Calculations on a V_{S}^{0} center (site 5 of 5) in Ti3S5Te (space group P3m1) (36-atom cell, from the pure elements) with HSE06+D3(BJ) (remark: doubtful: it includes the strain energy of another functional's geometry) yield a formation energy of 3.62 eV.
With PET-OMat-S (machine-learned potential), we obtain for a V_{C}^{0} center in NpB2C (space group R-3m) (24-atom cell, from the pure elements) a formation energy of 1.51 eV.
Calculations on a V_{Ir}^{0} center in NaIrS2 (space group P-3m1) (36-atom cell, from the pure elements) with PBEsol yield a formation energy of 2.34 eV.
With MACE-MPA-0 (machine-learned potential), we obtain for a V_{Zn}^{0} center in Pd8Zn2P (space group P4/mmm) (44-atom cell, from the pure elements) a formation energy of 2.51 eV.
With MS-B86bl, we obtain for a neutral As-on-Mg antisite (site 1 of 3) in CsMg3CdAs3 (space group Pmm2) (32-atom cell, from the pure elements) (remark: doubtful: it includes the strain energy of another functional's geometry) a formation energy of 2.22 eV.
With optPBE-vdW, we obtain for a neutral Sc vacancy (next to 12 Al, 1 Hf and 3 Sc) in Sc3HfAl8 (space group P3m1) (36-atom cell, from the pure elements) (remark: doubtful: it includes the strain energy of another functional's geometry) a formation energy of 2.53 eV.
With LDA, we obtain for a neutral Sr vacancy in SrLaRu2Ge2 (space group P4mm) (24-atom cell, from the pure elements) (remark: doubtful: it includes the strain energy of another functional's geometry) a formation energy of 2.48 eV.
Calculations on a La_{Pd}^{0} center (site 3 of 3) in La2PtPd5 (space group Pbam) (32-atom cell, from the pure elements) with SOGGA (remark: doubtful: it includes the strain energy of another functional's geometry) yield a formation energy of 0.00 eV.